Na6OTe2 (P-3m1) by r2SCAN+rVV10 → bulk modulus 28 GPa
Mn5Co3 (Im-3m) by r²SCAN → bulk modulus 150 GPa
FeIr7 (Fm-3m, #225) by r²SCAN → bulk modulus 345 GPa
Ti3Nb13 (Amm2) by r²SCAN → bulk modulus 159 GPa